First-principles data

Compound	Case	Theory	Remark	Result
low-density amorphous structure of InGaZnO4 at 4.75 grams per cubic centimetre	Zn atom (bonded to 4 O; 3.43 Å from the defect) at an O vacancy holding one H (charge +1; as H on metal; the missing O was bonded to 1 In, 2 Ga and 1 Zn; nearest metals Ga at 1.9 Å, Ga at 2.2 Å, In at 2.3 Å, Zn at 2.5 Å and Ga at 3.0 Å)	LAK on r2SCAN geometries	such values missed their lab check; a learned potential made the glass; the sign means little, as η is near 1	C_Q(⁶⁷Zn) -17.8 MHz
non-crystalline In-Zn oxide of metal composition In:Zn = 1:3	Zn atom (bonded to 4 O at 1.89 to 2.08 Å), defect-free, quenched sample 3	r²SCAN	such values missed their lab check; a learned potential made the glass	C_Q(⁶⁷Zn) 20.9 MHz; EFG asymmetry parameter η 0.75
non-crystalline In-Zn oxide of metal composition In:Zn = 2:1	Zn atom (neighbours O at 2.04, 2.04, 2.07 and 2.20 Å; H at 1.72 Å; nearest metal Zn at 2.86 Å; 1.72 Å from the defect) at an O vacancy holding two H (charge +2; as one H on metal and a hydroxyl; the missing O was bonded to 2 In and 2 Zn; nearest metals In at 2.0 Å, Zn at 2.1 Å, In at 2.7 Å, Zn at 3.3 Å and Zn at 3.4 Å)	LAK on r2SCAN geometries	such values missed their lab check; a learned potential made the glass	C_Q(⁶⁷Zn) -15.0 MHz; EFG asymmetry parameter η 0.43
non-crystalline Ga-Zn oxide of metal composition Ga:Zn = 1:1	Zn atom (bonded to 4 O; 3.89 Å from the defect) at an O vacancy (charge +2; the missing O was bonded to 2 Ga and 1 Zn; nearest metals Ga at 1.9 Å, Ga at 2.0 Å, Zn at 2.2 Å, Zn at 3.1 Å and Ga at 3.2 Å)	LAK on r2SCAN geometries	such values missed their lab check; a learned potential made the glass	C_Q(⁶⁷Zn) 28.4 MHz
amorphous phase of In-Ga-Zn-O with 5:1:6 cation stoichiometry	Zn atom (bonded to 5 O; to 4 O without the defect; 2.34 Å from the defect) at an O vacancy holding two H (charge +2; as one H on metal and a hydroxyl; the missing O was bonded to 1 In and 3 Zn; nearest metals Zn at 1.8 Å, In at 2.0 Å, Zn at 2.4 Å, Zn at 2.4 Å and In at 3.6 Å)	HSE06 on r2SCAN geometries	such values missed their lab check; a learned potential made the glass; includes a lasting rearrangement of the glass	C_Q(⁶⁷Zn) 15.7 MHz
amorphous phase of In-Ga-Zn-O with 1:3:2 cation stoichiometry	Zn atom (bonded to 4 O; 3.38 Å from the defect) at interstitial H (charge -1; as a hydroxyl; nearest metals Ga at 2.4 Å, In at 2.7 Å, In at 2.8 Å, Ga at 3.1 Å and Zn at 3.4 Å)	LAK on r2SCAN geometries	such values missed their lab check; a learned potential made the glass; metals trap two of the electrons, and in HSE06 such forms are almost never as stable as charge +1	C_Q(⁶⁷Zn) 41.4 MHz
amorphous phase of In-Ga-Zn-O with 2:1:1 cation stoichiometry	Zn atom (bonded to 4 O at 1.92 to 2.13 Å), defect-free, quenched sample 3	LAK on r2SCAN geometries	such values missed their lab check; a learned potential made the glass	C_Q(⁶⁷Zn) 21.0 MHz
amorphous Ga-Zn oxide (Ga:Zn = 1:2)	Zn atom (bonded to 5 O; to 4 O without the defect; 3.16 Å from the defect) at interstitial H (charge +1; as a hydroxyl; nearest metals Zn at 2.3 Å, Zn at 2.4 Å, Ga at 2.5 Å, Zn at 2.5 Å and Zn at 2.6 Å)	LAK on r2SCAN geometries	such values missed their lab check; a learned potential made the glass	C_Q(⁶⁷Zn) 18.6 MHz
non-crystalline Ga-Zn oxide of metal composition Ga:Zn = 5:1	Zn atom (bonded to 4 O; 3.57 Å from the defect) at an O vacancy (charge +2; the missing O was bonded to 3 Ga; nearest metals Ga at 2.3 Å, Ga at 2.3 Å, Ga at 2.6 Å, Ga at 2.8 Å and Ga at 3.5 Å)	r²SCAN	such values missed their lab check; a learned potential made the glass	C_Q(⁶⁷Zn) -30.4 MHz; EFG asymmetry parameter η 0.80
amorphous phase of In-Ga-Zn-O with 3:1:2 cation stoichiometry	Zn atom (bonded to 4 O at 1.95 to 2.07 Å), defect-free, quenched sample 7	HSE06 on r2SCAN geometries	such values missed their lab check; a learned potential made the glass	C_Q(⁶⁷Zn) -15.0 MHz
amorphous In-Ga-Zn oxide (In:Ga:Zn = 1:1:4)	Zn atom (bonded to 4 O; 3.87 Å from the defect) at interstitial H (charge -1; as a hydroxyl; nearest metals Zn at 2.2 Å, Zn at 2.7 Å, In at 2.7 Å, Zn at 2.7 Å and Zn at 2.8 Å)	r²SCAN	such values missed their lab check; a learned potential made the glass; it may ionize in a larger cell; metals trap two of the electrons, and in HSE06 such forms are almost never as stable as charge +1	C_Q(⁶⁷Zn) 21.5 MHz; EFG asymmetry parameter η 0.80
amorphous phase of In-Ga-Zn-O with 2:1:3 cation stoichiometry	Zn atom (bonded to 4 O; 3.74 Å from the defect) at an O vacancy holding one H (charge +1; as H on metal; the missing O was bonded to 1 In and 2 Zn; nearest metals Zn at 2.0 Å, Zn at 2.2 Å, In at 2.5 Å, Zn at 3.0 Å and In at 3.1 Å)	HSE06 on r2SCAN geometries	such values missed their lab check; a learned potential made the glass	C_Q(⁶⁷Zn) 12.5 MHz